{"compound": "MnAl2", "space_group": "Fddd, no. 70", "system": "neutral Mn vacancy, supercell of 24 atoms, under aluminum-rich conditions", "method": "PBEsol", "defect formation energy [eV]": 1.0}